Simulation summary

[r2SCAN+rVV10] hexagonal KCdAs (space group P6_3/mmc): rigidity modulus = 21 GPa, E-modulus = 52 GPa